First-principles data

Within r2SCAN+rVV10, the reaction HfCl4 → HfCl3* + Cl* at a full inhibitor layer of (dimethylamino)trimethylsilane (bound by SiMe3(NMe2) → SiC5H14N* + ½ H2; 1.8 per nm²) on bare Pt(111) (1.67 nm² cell) (remark: not checked against measurements; the inhibitors move aside, over an unknown barrier) is found to have a reaction energy from the separated reactants to the adsorbed products of -1.33 eV. The reaction EtSH → C2H5S* + H* (EtSH = ethanethiol) on clean (0001) facet of Ru (lateral cell area: 1.01 nm²) was studied in RPBE//r2SCAN+rVV10 (remark: not checked against measurements), where its reaction energy from the separated reactants to the adsorbed products equals -1.98 eV. the elementary step CHNH(ad) → CH(ad) + NH(ad) on ε-TaN(10-11) terminated by N atoms was studied in RPBE//rev-vdW-DF2 (remark: not checked against measurements), where its reaction energy relative to isolated adsorbed species, without coadsorbate interactions equals -0.94 eV. Within rev-vdW-DF2//r2SCAN+rVV10, the reaction OctSH → C8H17S* + H* (by S-H scission, on the surface's metal atoms; OctSH = 1-octanethiol) on clean (100)-oriented TiN surface (lateral cell area: 1.78 nm²) (remark: not checked against measurements) is found to have a ΔE_rxn (separated reactants → adsorbed products, surface annealed) of -1.50 eV. Within r2SCAN+rVV10//rev-vdW-DF2, the dissociation of adsorbed PF into adsorbed F and P on Al-terminated RuAl(100) (remark: not checked against measurements) is found to have a reaction energy relative to isolated adsorbed species, without coadsorbate interactions of -2.40 eV. Within optB88-vdW//rev-vdW-DF2, the reaction CHCCCH2CHCO* → CHCCCH2CHC* + O* on Rh(211) (remark: not checked against measurements) is found to have a reaction energy relative to isolated adsorbed species, without coadsorbate interactions of -0.37 eV. Mo(C6H6)2* dissociation into Mo(C6H6)* and C6H6* on Mo(110) was studied in RPBE//rev-vdW-DF2 (remark: this method puts whole depositions too far uphill), where its reaction energy relative to isolated adsorbed species, without coadsorbate interactions equals -2.46 eV. the elementary step cyclo[CH(CH3)CH2CH2CH2CH2]* → cyclo[C(CH3)CH2CH2CH2CH2]* + H* over Si-terminated PtSi(011) (lattice parameters b < a < c) was studied in RPBE//rev-vdW-DF2 (remark: not checked against measurements), where its reaction energy relative to isolated adsorbed species, without coadsorbate interactions equals -0.69 eV. Within r2SCAN+rVV10//rev-vdW-DF2, the reaction cyclo[CH(SiH2)CHCHCHCH]* → (Cp)* + SiH2* on Ni/Si-terminated NiSi(111) (remark: not checked against measurements) is found to have a reaction energy relative to isolated adsorbed species, without coadsorbate interactions of -0.38 eV. NiO(CH2CHCH2)* dissociation into NiO* and CH2CHCH2* on Ni(111) was studied in rev-vdW-DF2 (remark: this method puts whole depositions too far uphill), where its reaction energy relative to isolated adsorbed species, without coadsorbate interactions equals 0.48 eV. The etch step (*Si)2(*SiF)SiF + F2(g) → (*Si)2SiF2 + *SiF2 (F2 breaking the Si-Si dimer bond) on Si(100)-(2×1), with one F on each dimer atom (1.18 nm² cell) was studied in RPBE//r2SCAN+rVV10 (remark: not checked against measurements), where its ΔE_rxn (separated reactants → product) equals -7.25 eV. The reaction O-H* + SiMe3(NMe2) → O-SiMe3* + HNMe2 (first ligand exchange) on hydroxylated anatase TiO2(001), with 4.7 terminal OH per nm² (1.28 nm² cell) was studied in rev-vdW-DF2//r2SCAN+rVV10 (remark: not checked against measurements), where its reaction energy from separated reactants to separated products equals -0.97 eV, its reaction energy excluding product desorption (separated reactants to adsorbed products) equals -1.33 eV and its desorption energy E_des (gaseous product) equals 0.36 eV.